Relaxed structures from a DFT study of interstitial Ca at the 90° Shockley partial in Si (Fd-3m)

They can include metastable forms and reference structures, such as a clean host or a free molecule. Learned potentials proposed many of the starting structures, and made any amorphous part.

The defect in the dipole's cell (CaSi576), relaxed in r2SCAN:
577
Lattice="18.8602 -18.9094 0.0129 21.0645 18.9094 -0.0214 0 0 15.3992" pbc="T T T"
Si 19.645 -16.15 0.017
Si 21.833 -15.348 0.018
Si 15.075 -12.993 0.014
Si 21.739 -12.992 0.013
Si 17.295 -12.205 0.015
Si 23.924 -12.163 0.012
Si 10.562 -9.836 0.014
Si 17.254 -9.843 0.012
Si 23.894 -9.822 0.008
Si 19.477 -9.065 0.011
Si 19.496 -6.71 0.012
Si 26.116 -6.699 0.001
Si 8.263 -5.876 0.009
Si 15.068 -5.893 0.005
Si 21.716 -5.929 0.01
Si 28.333 -5.931 0.022
Si 21.798 -3.58 0.013
Si 28.374 -3.581 0.035
Si 15.165 -3.53 0.005
Si 3.682 -2.756 0.019
Si 17.432 -2.76 0.006
Si 24.021 -2.81 0.009
Si 17.734 -0.413 0.013
Si 1.089 0.397 0.029
Si 19.966 0.394 -0.005
Si 20.266 2.741 0.007
Si 34.033 2.708 0.014
Si 7.344 2.791 0
Si 13.75 2.892 0.017
Si 22.51 3.547 0.006
Si 15.961 3.6 0.008
Si 36.24 3.552 0.003
Si 16.022 5.937 0.01
Si 22.625 5.903 0.004
Si 29.379 5.943 0.02
Si 18.234 6.703 0.004
Si 24.865 6.689 0.006
Si 31.64 6.679 -0.002
Si 18.254 9.05 0.006
Si 11.643 9.061 -0.008
Si 24.899 9.054 0.003
Si 13.85 9.823 0.027
Si 20.461 9.845 -0.001
Si 27.132 9.841 0.012
Si 20.426 12.201 -0.003
Si 27.107 12.214 0
Si 16.028 12.923 -0.008
Si 22.634 12.995 -0.005
Si 22.54 15.353 -0.008
Si 18.115 16.129 -0.01
Si 3.354 -0.397 0.08
Si 7.633 0.429 0.07
Si 29.35 3.584 0.053
Si 13.827 12.157 0.06
Si 30.602 -2.856 0.153
Si 13.351 0.61 0.263
Si 31.291 -0.653 0.69
Si 11.138 0.617 1.254
Si 33.437 -0.621 1.699
Si 11.721 -3.421 1.805
Si 10.583 2.868 1.76
Si 16.331 -16.145 1.943
Si 18.531 -15.345 1.944
Si 18.423 -12.99 1.938
Si 25.026 -12.959 1.922
Si 13.908 -12.242 1.937
Si 20.63 -12.202 1.936
Si 13.897 -9.852 1.929
Si 20.589 -9.85 1.933
Si 27.184 -9.819 1.908
Si 16.132 -9.06 1.939
Si 22.796 -9.054 1.935
Si 29.403 -9.095 1.927
Si 9.436 -9.029 1.943
Si 29.393 -6.773 1.935
Si 16.16 -6.688 1.942
Si 22.813 -6.708 1.933
Si 9.439 -6.628 1.929
Si 18.401 -5.914 1.939
Si 25.026 -5.93 1.927
Si 11.688 -5.818 1.869
Si 18.5 -3.554 1.943
Si 25.1 -3.586 1.931
Si 4.836 -3.531 1.948
Si 33.762 -2.924 1.938
Si 20.741 -2.764 1.937
Si 14.054 -2.702 1.909
Si 27.552 -0.469 1.896
Si 21.004 -0.413 1.927
Si 23.247 0.4 1.902
Si 37.725 0.405 1.922
Si 23.611 2.74 1.922
Si 4.079 2.761 1.933
Si 16.975 2.751 1.938
Si 32.747 3.407 1.92
Si 19.202 3.54 1.935
Si 25.892 3.517 1.943
Si 6.231 3.608 1.904
Si 12.718 3.728 1.922
Si 32.736 5.82 1.921
Si 19.306 5.895 1.93
Si 25.992 5.889 1.922
Si 12.739 6.036 1.931
Si 14.955 6.736 1.935
Si 21.529 6.695 1.929
Si 8.344 6.767 1.862
Si 14.956 9.064 1.947
Si 21.562 9.055 1.927
Si 28.271 9.052 1.938
Si 17.158 9.838 1.932
Si 23.785 9.849 1.926
Si 17.123 12.18 1.932
Si 23.759 12.213 1.923
Si 19.313 12.983 1.924
Si 25.982 13.013 1.926
Si 19.217 15.334 1.918
Si 21.401 16.141 1.917
Si 21.093 18.501 1.928
Si 31.588 -6.011 2.021
Si 27.312 -2.813 1.954
Si 7.06 -2.703 1.956
Si 14.532 -0.376 2.009
Si 4.484 0.415 2
Si 16.748 0.397 1.963
Si 30.408 2.67 2.027
Si 28.246 6.66 1.974
Si 31.572 -3.681 2.099
Si 6.796 -0.337 2.106
Si 29.837 0.314 2.363
Si 11.238 -0.341 3.462
Si 34.284 0.352 3.714
Si 9.473 3.684 3.694
Si 26.085 -9.073 3.841
Si 12.778 -9.025 3.845
Si 12.792 -6.628 3.824
Si 24.049 -2.769 3.849
Si 10.661 -2.646 3.753
Si 24.282 -0.419 3.819
Si 36.587 -0.419 3.794
Si 1.11 0.405 3.848
Si 26.492 0.386 3.782
Si 33.989 2.715 3.828
Si 13.692 2.781 3.828
Si 36.215 3.538 3.834
Si 22.637 5.902 3.849
Si 9.452 6.008 3.764
Si 24.88 6.691 3.848
Si 24.916 9.065 3.846
Si 20.417 12.19 3.85
Si 27.15 12.26 3.846
Si 22.623 12.984 3.847
Si 22.522 15.34 3.842
Si 18.112 16.141 3.842
Si 19.651 -16.147 3.869
Si 21.837 -15.342 3.87
Si 15.068 -13.006 3.858
Si 21.735 -12.993 3.862
Si 17.29 -12.213 3.861
Si 23.927 -12.196 3.858
Si 10.553 -9.861 3.861
Si 17.259 -9.85 3.858
Si 23.885 -9.855 3.856
Si 19.482 -9.066 3.858
Si 19.509 -6.708 3.857
Si 26.08 -6.747 3.852
Si 28.295 -6.041 3.856
Si 15.049 -5.871 3.864
Si 21.73 -5.914 3.856
Si 8.325 -5.798 3.863
Si 28.31 -3.733 3.866
Si 21.828 -3.563 3.853
Si 34.825 -3.627 3.892
Si 15.121 -3.496 3.871
Si 8.314 -3.384 3.853
Si 3.657 -2.765 3.864
Si 17.409 -2.749 3.869
Si 3.341 -0.405 3.87
Si 17.712 -0.401 3.928
Si 13.434 0.424 3.9
Si 19.974 0.391 3.885
Si 20.276 2.739 3.857
Si 26.996 2.705 3.875
Si 7.299 2.893 3.856
Si 22.524 3.539 3.851
Si 15.91 3.551 3.858
Si 29.371 5.832 3.908
Si 15.999 5.903 3.86
Si 31.616 6.648 3.852
Si 18.216 6.681 3.854
Si 11.645 6.773 3.852
Si 18.243 9.031 3.853
Si 11.637 9.093 3.859
Si 13.855 9.816 3.878
Si 20.45 9.834 3.852
Si 27.153 9.87 3.857
Si 13.838 12.141 3.913
Si 16.022 12.943 3.867
Si 30.45 -2.876 4.032
Si 29.32 3.433 3.973
Si 7.709 0.604 4.122
Si 29.882 -0.636 4.57
Si 9.912 0.609 5.123
Si 27.661 -0.612 5.529
Si 10.45 2.852 5.627
Si 11.71 -3.433 5.738
Si 33.411 -0.44 5.723
Si 37.709 0.398 5.711
Si 8.358 6.747 5.715
Si 21.112 18.509 5.745
Si 16.302 -16.154 5.785
Si 18.511 -15.355 5.79
Si 18.414 -12.997 5.789
Si 25.025 -12.945 5.796
Si 13.941 -12.204 5.782
Si 20.623 -12.209 5.788
Si 20.583 -9.855 5.786
Si 13.913 -9.829 5.769
Si 27.191 -9.83 5.761
Si 22.791 -9.063 5.78
Si 29.396 -9.066 5.795
Si 9.433 -9.041 5.787
Si 16.146 -9.05 5.781
Si 16.174 -6.684 5.778
Si 22.805 -6.718 5.782
Si 29.388 -6.742 5.804
Si 9.437 -6.642 5.784
Si 31.594 -6.003 5.848
Si 18.415 -5.912 5.781
Si 25.015 -5.946 5.777
Si 11.681 -5.829 5.762
Si 18.521 -3.556 5.78
Si 25.068 -3.612 5.779
Si 4.821 -3.549 5.779
Si 27.277 -2.897 5.771
Si 20.767 -2.76 5.78
Si 33.698 -2.802 5.786
Si 7.03 -2.707 5.769
Si 14.014 -2.696 5.819
Si 21.062 -0.414 5.789
Si 4.325 0.409 5.82
Si 16.583 0.405 5.848
Si 23.299 0.397 5.77
Si 16.961 2.746 5.786
Si 23.61 2.744 5.778
Si 4.084 2.772 5.781
Si 19.197 3.534 5.779
Si 25.878 3.531 5.779
Si 32.856 3.514 5.783
Si 6.24 3.63 5.8
Si 12.664 3.583 5.754
Si 12.707 5.929 5.762
Si 19.304 5.892 5.777
Si 25.983 5.895 5.777
Si 32.786 5.888 5.773
Si 14.92 6.695 5.785
Si 21.531 6.685 5.774
Si 28.236 6.669 5.804
Si 14.937 9.036 5.801
Si 21.561 9.045 5.774
Si 28.266 9.054 5.783
Si 17.148 9.808 5.779
Si 23.785 9.835 5.772
Si 17.124 12.149 5.777
Si 23.755 12.199 5.768
Si 19.308 12.982 5.773
Si 25.974 12.997 5.769
Si 19.217 15.34 5.769
Si 21.405 16.145 5.768
Si 31.569 -3.679 5.907
Si 6.532 -0.373 5.881
Si 14.263 -0.336 5.948
Si 30.633 2.683 5.882
Si 31.229 0.378 6.183
Si 9.817 -0.371 7.308
Si 26.758 0.34 7.545
Si 10.41 -2.679 7.595
Si 24.439 -0.417 7.644
Si 34.517 0.372 7.604
Si 9.469 3.676 7.587
Si 9.444 5.998 7.641
Si 19.647 -16.149 7.715
Si 21.834 -15.347 7.717
Si 15.073 -12.993 7.712
Si 21.74 -12.991 7.712
Si 17.294 -12.202 7.714
Si 23.925 -12.162 7.711
Si 10.552 -9.858 7.714
Si 17.259 -9.838 7.711
Si 23.895 -9.821 7.708
Si 19.483 -9.055 7.71
Si 12.785 -9.047 7.696
Si 26.103 -9.039 7.686
Si 12.813 -6.664 7.674
Si 19.51 -6.697 7.711
Si 26.117 -6.699 7.701
Si 8.262 -5.88 7.707
Si 15.066 -5.896 7.704
Si 21.735 -5.908 7.708
Si 28.329 -5.93 7.723
Si 21.836 -3.551 7.709
Si 28.369 -3.583 7.733
Si 34.803 -3.639 7.688
Si 8.187 -3.507 7.697
Si 15.164 -3.532 7.704
Si 3.683 -2.756 7.718
Si 17.435 -2.76 7.704
Si 24.067 -2.756 7.702
Si 17.738 -0.412 7.71
Si 36.727 -0.414 7.661
Si 1.096 0.399 7.727
Si 19.975 0.393 7.69
Si 20.271 2.74 7.706
Si 27.027 2.697 7.666
Si 34.017 2.708 7.708
Si 7.344 2.791 7.7
Si 13.749 2.893 7.716
Si 29.33 3.442 7.739
Si 22.521 3.539 7.704
Si 15.959 3.602 7.707
Si 36.227 3.552 7.701
Si 29.369 5.839 7.718
Si 16.021 5.938 7.709
Si 22.628 5.898 7.702
Si 11.649 6.739 7.683
Si 18.234 6.702 7.703
Si 24.87 6.679 7.703
Si 31.612 6.652 7.697
Si 18.254 9.048 7.705
Si 24.9 9.046 7.701
Si 11.642 9.062 7.691
Si 13.848 9.825 7.728
Si 20.461 9.844 7.698
Si 27.133 9.833 7.708
Si 20.427 12.2 7.696
Si 27.107 12.208 7.697
Si 16.019 12.935 7.69
Si 22.634 12.993 7.694
Si 22.541 15.352 7.691
Si 18.101 16.13 7.69
Si 3.358 -0.397 7.778
Si 7.634 0.429 7.77
Si 13.822 12.159 7.762
Si 30.583 -2.848 7.865
Si 13.348 0.611 7.962
Si 31.123 -0.604 8.375
Si 11.136 0.617 8.954
Si 33.338 -0.609 9.36
Si 11.719 -3.423 9.504
Si 10.582 2.868 9.46
Si 16.333 -16.145 9.633
Si 18.532 -15.343 9.64
Si 18.425 -12.988 9.635
Si 25.026 -12.96 9.622
Si 13.901 -12.248 9.635
Si 20.632 -12.199 9.635
Si 13.894 -9.857 9.627
Si 20.593 -9.844 9.632
Si 27.184 -9.82 9.607
Si 16.131 -9.061 9.637
Si 29.402 -9.096 9.627
Si 9.433 -9.034 9.639
Si 22.801 -9.046 9.634
Si 29.392 -6.775 9.633
Si 16.162 -6.687 9.64
Si 22.822 -6.697 9.632
Si 9.437 -6.632 9.628
Si 18.406 -5.91 9.636
Si 25.036 -5.914 9.626
Si 11.686 -5.82 9.567
Si 25.118 -3.563 9.628
Si 4.837 -3.533 9.646
Si 18.508 -3.549 9.64
Si 33.737 -2.901 9.63
Si 20.754 -2.757 9.63
Si 14.054 -2.702 9.607
Si 21.033 -0.407 9.611
Si 27.597 -0.432 9.586
Si 23.295 0.391 9.559
Si 37.73 0.405 9.6
Si 23.627 2.736 9.621
Si 4.08 2.761 9.632
Si 16.973 2.751 9.636
Si 32.736 3.395 9.624
Si 19.201 3.539 9.631
Si 25.917 3.498 9.614
Si 6.231 3.608 9.604
Si 12.717 3.728 9.622
Si 32.728 5.81 9.616
Si 19.306 5.894 9.629
Si 25.995 5.873 9.62
Si 12.739 6.036 9.631
Si 14.954 6.736 9.635
Si 21.53 6.692 9.627
Si 8.344 6.767 9.562
Si 28.269 9.039 9.633
Si 14.956 9.063 9.646
Si 21.562 9.052 9.626
Si 17.158 9.838 9.628
Si 23.785 9.846 9.623
Si 17.123 12.18 9.623
Si 23.76 12.21 9.621
Si 19.313 12.983 9.621
Si 25.982 13.011 9.623
Si 19.217 15.334 9.61
Si 21.401 16.141 9.612
Si 21.096 18.5 9.619
Si 31.584 -6.008 9.725
Si 27.333 -2.787 9.659
Si 7.06 -2.704 9.655
Si 14.53 -0.375 9.706
Si 4.487 0.415 9.699
Si 16.746 0.397 9.657
Si 30.387 2.657 9.725
Si 28.251 6.644 9.65
Si 31.557 -3.68 9.799
Si 6.798 -0.338 9.806
Si 29.787 0.358 10.034
Si 11.237 -0.341 11.161
Si 34.301 0.344 11.345
Si 26.459 0.397 11.441
Si 9.472 3.683 11.395
Si 26.086 -9.071 11.539
Si 12.78 -9.022 11.543
Si 12.793 -6.626 11.522
Si 24.047 -2.768 11.546
Si 10.661 -2.646 11.452
Si 24.257 -0.418 11.519
Si 36.601 -0.419 11.47
Si 1.111 0.405 11.542
Si 34.007 2.708 11.51
Si 13.692 2.781 11.527
Si 22.523 3.537 11.542
Si 36.227 3.538 11.529
Si 22.636 5.901 11.548
Si 9.452 6.008 11.464
Si 24.879 6.69 11.54
Si 31.618 6.654 11.547
Si 18.243 9.031 11.55
Si 24.915 9.065 11.543
Si 27.152 9.871 11.548
Si 20.418 12.19 11.546
Si 27.149 12.261 11.543
Si 22.624 12.984 11.544
Si 22.522 15.34 11.538
Si 18.117 16.14 11.533
Si 19.652 -16.146 11.566
Si 21.837 -15.342 11.568
Si 15.07 -13.006 11.553
Si 21.736 -12.992 11.56
Si 17.292 -12.212 11.558
Si 23.928 -12.195 11.556
Si 10.554 -9.857 11.56
Si 23.886 -9.853 11.555
Si 17.259 -9.849 11.557
Si 19.483 -9.065 11.556
Si 19.508 -6.708 11.556
Si 26.081 -6.743 11.551
Si 28.298 -6.041 11.555
Si 15.051 -5.869 11.562
Si 21.73 -5.914 11.555
Si 8.325 -5.798 11.561
Si 28.311 -3.732 11.565
Si 21.825 -3.562 11.552
Si 34.83 -3.63 11.564
Si 15.122 -3.495 11.569
Si 8.313 -3.384 11.552
Si 3.658 -2.766 11.562
Si 17.41 -2.748 11.565
Si 3.342 -0.405 11.567
Si 17.714 -0.4 11.619
Si 13.435 0.424 11.599
Si 19.977 0.391 11.566
Si 20.275 2.739 11.554
Si 26.994 2.71 11.579
Si 7.299 2.893 11.555
Si 15.91 3.55 11.557
Si 15.999 5.902 11.559
Si 29.368 5.855 11.604
Si 18.216 6.681 11.552
Si 11.645 6.772 11.552
Si 11.638 9.092 11.559
Si 13.857 9.813 11.578
Si 20.451 9.834 11.55
Si 13.84 12.137 11.608
Si 16.025 12.939 11.557
Si 30.444 -2.856 11.741
Si 29.321 3.458 11.659
Si 7.709 0.603 11.822
Si 29.883 -0.596 12.26
Si 9.912 0.608 12.823
Si 27.544 -0.65 13.193
Si 10.451 2.852 13.327
Si 11.712 -3.43 13.437
Si 33.561 -0.483 13.387
Si 37.714 0.397 13.398
Si 8.358 6.748 13.414
Si 21.116 18.509 13.44
Si 16.308 -16.155 13.482
Si 18.515 -15.356 13.49
Si 18.414 -12.999 13.487
Si 25.025 -12.945 13.495
Si 13.953 -12.196 13.48
Si 20.623 -12.211 13.487
Si 20.58 -9.858 13.485
Si 13.916 -9.823 13.468
Si 27.192 -9.829 13.46
Si 22.788 -9.068 13.479
Si 29.398 -9.067 13.495
Si 9.436 -9.033 13.485
Si 16.148 -9.049 13.48
Si 16.172 -6.684 13.477
Si 22.796 -6.725 13.482
Si 29.392 -6.743 13.502
Si 9.438 -6.636 13.483
Si 25.006 -5.958 13.477
Si 31.6 -6.006 13.543
Si 18.411 -5.915 13.48
Si 11.683 -5.825 13.461
Si 18.513 -3.559 13.479
Si 25.044 -3.626 13.48
Si 4.821 -3.548 13.478
Si 27.257 -2.934 13.476
Si 20.755 -2.766 13.477
Si 33.726 -2.844 13.479
Si 7.03 -2.706 13.469
Si 14.017 -2.695 13.518
Si 21.03 -0.419 13.484
Si 4.323 0.409 13.52
Si 16.588 0.404 13.545
Si 23.249 0.405 13.453
Si 16.962 2.745 13.485
Si 23.591 2.749 13.48
Si 4.083 2.772 13.481
Si 30.688 2.752 13.542
Si 19.197 3.534 13.477
Si 32.913 3.534 13.477
Si 6.24 3.63 13.499
Si 12.665 3.582 13.454
Si 25.847 3.551 13.455
Si 12.707 5.928 13.462
Si 19.304 5.892 13.477
Si 25.977 5.91 13.478
Si 32.798 5.906 13.467
Si 14.921 6.692 13.485
Si 21.53 6.686 13.473
Si 28.226 6.696 13.49
Si 14.939 9.033 13.5
Si 21.561 9.047 13.473
Si 28.263 9.075 13.481
Si 17.15 9.808 13.476
Si 23.785 9.836 13.47
Si 17.127 12.149 13.471
Si 23.754 12.201 13.467
Si 19.31 12.982 13.47
Si 25.974 12.998 13.468
Si 19.221 15.339 13.463
Si 21.408 16.145 13.464
Si 31.579 -3.68 13.593
Si 6.531 -0.372 13.582
Si 14.267 -0.335 13.646
Si 31.432 0.369 13.775
Si 9.817 -0.37 15.008
Ca 29.122 0.819 15.092
Si 10.411 -2.678 15.295
Si 26.482 0.308 15.279
Si 34.56 0.376 15.311
Si 9.469 3.676 15.286
Si 9.444 5.998 15.341
Si 12.794 -9.036 15.396
Si 26.103 -9.04 15.385
Si 12.817 -6.657 15.373
Si 34.824 -3.654 15.392
Si 8.188 -3.504 15.397
Si 24.261 -0.472 15.364
Si 36.761 -0.413 15.364
Si 26.94 2.737 15.368
Si 11.649 6.739 15.382
